Simulation summary

copper gold iodide CuAu<sub>3</sub>I<sub>4</sub> in P-43m
functional: DFT-HSE06
remark: doubtful: it includes the strain energy of another functional's geometry
enthalpy of mixing ΔH<sub>mix</sub> from the F-43m end members CuI and AuI: 3.958 meV/atom